Task: estimate the PET-OMat-S (machine-learned potential) result for Co<sub>3</sub>NiGa<sub>2</sub> (P-3m1).
Answer: atomic volume 11.6 Å3/atom

Q: What does WC give for Co3Cu3Al2 (Amm2) (+1.5% biaxial strain in the (001) plane)?
A: The DOS near E<sub>F</sub> (about ±0.2 eV) is 0.915 states/eV per atom, the spin polarization near the Fermi level is -51.88 % and the largest single-site spin moment (m<sub>max</sub>) is 0.975 μ_B.